## decomposition of surface-bound CH3CH2CH3 to surface-bound CH3CH2CH2 and hydrogen adatom on Mo(110)
r²SCAN+rVV10//rev-vdW-DF2 results
remark: the same calculation in rev-vdW-DF2 missed its lab check
activation energy from the adsorbed reactant: 0.70 eV
ETS relative to the gas-phase reactant: 0.24 eV

## amorphous phase of In-Ga-Zn-O with 1:1:2 cation stoichiometry, In atom (bonded to 6 O; 3.76 Å from the defect) at an O vacancy holding one H (charge +1; as H on metal; the missing O was bonded to 1 In and 3 Zn; nearest metals Zn at 1.8 Å, In at 2.1 Å, Zn at 2.3 Å, Zn at 2.5 Å and Zn at 3.6 Å)
HSE06 on r²SCAN geometries results
remark: such values missed their lab check, which had only other elements; a learned potential made the glass
¹¹⁵In nuclear quadrupole coupling constant (C_Q): -310 MHz